Computed values

CsK2Ag3Sb2 in R-3m by r²SCAN+rVV10 → energy of formation -0.4 eV/atom
Rb2AgCaCl5 in Cmc21 by r²SCAN+rVV10 → energy of formation -2.1 eV/atom
Mg6Ni5Rh in Cmmm by DFT (r2SCAN) → energy of formation -0.2 eV/atom
ScAl2Ge2 in P-3m1 by DFT (r2SCAN) → energy of formation -0.4 eV/atom
Ca2Cu3Al in P63/mmc by DFT (r2SCAN) → energy of formation -0.2 eV/atom
Rb2KZnCl5 in I4/mcm by r²SCAN+rVV10 → energy of formation -2.0 eV/atom
SrPt3P in P4mm by DFT (r2SCAN) → energy of formation -0.9 eV/atom
Ca2PuBr6 in R-3 by r²SCAN+rVV10 → energy of formation -2.1 eV/atom
Y4CuGa3 in P4/mmm by DFT (r2SCAN) → energy of formation -0.6 eV/atom
Mg4PdAu3 in R-3m by DFT (r2SCAN) → energy of formation -0.6 eV/atom
RbPuH2Cl8 in P-1 by r²SCAN+rVV10 → energy of formation -1.5 eV/atom
AgHfVO5 in C2/c by DFT (r2SCAN) → energy of formation -2.6 eV/atom